DFT results

Ru$_2$AuZn$_9$ (space group P4/mmm, no. 123)
functional: r2SCAN meta-GGA
atomic volume: 13.9 Å3/atom

CoPd (space group Cmmm, no. 65)
functional: r2SCAN meta-GGA
atomic volume: 13.2 Å3/atom

MnPt$_{12}$In$_3$ (space group P4/mmm, no. 123)
functional: r2SCAN meta-GGA
atomic volume: 15.9 Å3/atom

Pt$_2$SnBi (space group Pmmn, no. 59)
functional: r2SCAN meta-GGA
atomic volume: 21.7 Å3/atom

Na$_2$Mn(CO$_3$)(PO$_4$) (space group P2$_1$/m, no. 11)
functional: r2SCAN+U
atomic volume: 12.5 Å3/atom

PbMn$_2$SnO$_6$ (space group R3, no. 146)
functional: r2SCAN+U
atomic volume: 12.2 Å3/atom

BaVF$_4$ (space group Cmcm, no. 63)
functional: r2SCAN+U
atomic volume: 15.2 Å3/atom

La$_2$Ni$_3$ZnGe$_4$ (space group P$\bar{4}$m2, no. 115)
functional: r2SCAN meta-GGA
atomic volume: 17.6 Å3/atom

Ca2YZn3 (space group Cmmm)
functional: r2SCAN meta-GGA
atomic volume: 23.7 Å3/atom

SrCu(SO$_4$)$_2$ (space group P$\bar{1}$, no. 2)
functional: r2SCAN+U
atomic volume: 11.8 Å3/atom

Y$_{10}$RhCd$_3$ (space group P6$_3$/mmc, no. 194)
functional: r2SCAN meta-GGA
atomic volume: 28.5 Å3/atom

Mg$_2$IrAl$_3$ (space group P6$_3$/mmc, no. 194)
functional: r2SCAN meta-GGA
atomic volume: 16.6 Å3/atom